spherocobaltite (CoCO3), +3% uniaxial strain along [0001], other dimensions held | PBE+U | calculated band gap: 3.07 eV
TaWN2 in #187, -2.25% biaxial strain in the (10-10) plane | PBEsol | density of states N(E) averaged over approximately EF ± 0.2 eV: 0.402 states/eV per atom | avg. Fermi velocity vF: 5.658 10⁵ m/s | energy relative to the unstrained structure: 27.79 meV per atom | average in-plane normal stress (+ tensile, − compressive): -19.50 GPa
V2S3Se, sheet | WC | density of states N(E) averaged over approximately EF ± 0.2 eV: 0.429 states/eV per atom | DOS spin polarization near EF: -34.66 % | largest local spin magnetic moment μ_spin: 0.804 μ_B
W2VSi3 in #8 | PET-OMAD-S (machine-learned potential) | bulk modulus B: 208 GPa
ordered Ge1.5Si1.5N4 in #5 | r²SCAN | calculated band gap: 3.51 eV
Hf3VS8 in P-3m1, -1% biaxial strain in the (0001) plane | LDA | magnetic moment per atom: 0.08 μB per atom
Rb2Cr2O7 in #15 | LDA | smallest first-neighbour distance of rubidium: 2.783 Å | maximum first-shell Rb–neighbour separation r_max: 3.001 Å
CuFeSe2 in #156 | LDA | magnetic moment per atom: 0.91 μB per atom
Mg2CdZn3O6 in #156, -1.2% biaxial strain in the (11-20) plane | HSE03 | calculated direct band gap: 2.836 eV
Al2TeSe in R3m | PBE+D3(BJ) | calculated band gap: 0.99 eV
B2 YRh in Pm-3m, at 2 GPa | LDA (remark: doubtful) | density of states N(E) averaged over approximately EF ± 0.2 eV: 0.513 states/eV per atom | avg. Fermi velocity vF: 4.908 10⁵ m/s
Rb2SrSnIBr5 in Pmmm, at 1 GPa | PBEsol | calculated band gap: 0.93 eV
HfMoTi2O8 in #35 | PBEsol | density of states N(E) averaged over approximately EF ± 0.4 eV: 0.323 states/eV per atom | DOS spin polarization near EF: 61.40 % | largest local spin magnetic moment μ_spin: 1.285 μ_B
PtNiGe2 in Pmc21, +1.2% biaxial strain in the (001) plane | PBEsol | calculated band gap: 0.00 eV
MgScGaO4 in #74 | MACE-MPA-0 (machine-learned potential) (remark: without LO-TO splitting) | highest optical phonon frequency at Γ: 620 cm-1
GaAlO3 in #155 | PW91 | electron effective mass: 0.32 m_0
WTe2, two-dimensional crystal | LDA | calculated band gap: 1.05 eV
Rb2TeO3 in #12, +1% biaxial strain in the (010) plane | HSE06@PBE | calculated band gap: 4.85 eV
TiMo in #65, +3% uniaxial strain along [001] | EAM (force field) (remark: doubtful: it relaxed to a cell whose proportions differ from the given one's by over 8%) | energy relative to the unstrained structure: 10.02 meV per atom | σ (uniaxial, tension positive): 6.433 GPa
Ga2Al2Se3S in #156, at 6 GPa | PBE+D3(BJ) | unit cell dimension a: 3.594 Å | cell parameter along the c axis: 29.92 Å | ρ_calc: 4.588 g cm⁻³ | average nearest-neighbor distance: 2.374 Å | smallest first-neighbour distance of gallium: 2.382 Å | maximum first-shell Ga–neighbour separation r_max: 2.411 Å
Ga3NAs2 in P3m1 | PBEsol | shear modulus (VRH average): 38.98 GPa | modulus of elasticity (Hill average): 101.1 GPa | elastic stiffness coefficient c11: 128.9 GPa | elastic stiffness coefficient c12: 62.34 GPa | elastic stiffness coefficient c13: 46.83 GPa | elastic stiffness coefficient c33: 180.8 GPa
2H-SiC, started as wurtzite | PBEsol+D3 | calculated direct band gap: 3.905 eV [experiment: SiC (cubic, F-43m): smallest direct gap 6.0 eV (300 K)]
Pt3Ni2Ge2Si3 in #65 | PBE+D3(BJ) | ρ_calc: 10.65 g cm⁻³ | average nearest-neighbor distance: 2.419 Å | unit cell dimension a: 3.917 Å | lattice parameter b: 27.53 Å | cell parameter along the c axis: 2.696 Å | avg. 1NN shell distance (Pt site): 2.787 Å
SnMoS4 in P-6m2, +1.5% uniaxial strain along [0001] | LDA (remark: without LO-TO splitting) | highest optical phonon frequency at Γ: 431 cm-1